Computed values

1. otherwise hydrogen-saturated 2×1 silicon (001) surface, band of the Ge-H stretch of GeH bonded to three Si (one mode per cell) at the reacting site after the step Cl* + H* → HCl(g) (with one atom from each of two neighbouring top atoms that aren't dimerised (SiH-Cl and GeH-H); each site atom also has an outer H), 2.4 nm² supercell: rev-vdW-DF2 (remark: the product may have lower forms) average length of the bonds undergoing the stretching vibration 1.553 angstrom
2. (NH2 + H)/AlN(10-10) at full coverage (one NH2 atop each surface Al, one H atop each surface N), band of the Al-N stretch of NH2 bonded to Al (mixed with the motion of the slab's own bonds; one mode per cell) at the reacting site after the step N-H* + Hf(NMe2)4 → N-Hf(NMe2)3* + HNMe2, 0.9 nm² supercell: GGA-PBEsol (remark: the product may have lower forms) average length of the bonds undergoing the stretching vibration 1.842 angstrom
3. amorphous SiO2 slab bearing 4.1 OH per square nanometer of surface, band of the antisymmetric C-H stretch of CH3 bonded to O (4 modes per cell) at the reacting site after the step O-H* + SiPh(OMe)3 → O-SiPh(OMe)2* + MeOH, 1.5 nm² supercell: rev-vdW-DF2 (remark: one small patch, and a learned potential made the glass; the product may have lower forms) average length of the bonds undergoing the stretching vibration 1.101 angstrom
4. β-Si3N4(0001) with surface densities of 6.0 nm⁻² for NH2 and 6.0 nm⁻² for NH, band of the antisymmetric C-H stretch of CH3 bonded to N (2 modes per cell) at the reacting site after the step N-H* + SiMe3(NMe2) → N-SiMe2(NMe2)* + CH4, 1.5 nm² supercell: GGA-PBEsol (remark: the product may have lower forms) average length of the bonds undergoing the stretching vibration 1.103 angstrom
5. amorphous Al2O3 slab bearing 7.2 OH per square nanometer of surface, band of the Al-O stretch of OH bonded to Al (mixed with the motion of the slab's own bonds; one mode per cell) at the reacting site before the step O-H* + SiMe3(NMe2) → O-SiMe3* + HNMe2, 1.1 nm² supercell: r2SCAN+rVV10 (remark: one small patch, and a learned potential made the glass) average length of the bonds undergoing the stretching vibration 1.716 angstrom, Cartesian harmonic force constant k coupling the two atoms along their bond 21.6 eV/Å², proportion of the band due to the named motion 75 %
6. hydroxylated (001) surface of monoclinic HfO2 with 7.6 bridging OH groups per nm², band of the Hf-Cl stretch of Cl bonded to Hf (2 modes per cell) at the reacting site after the step O-H* + HfCl4 → O-HfCl3* + HCl, 1.1 nm² supercell: rev-vdW-DF2 (remark: the product may have lower forms) average length of the bonds undergoing the stretching vibration 2.398 angstrom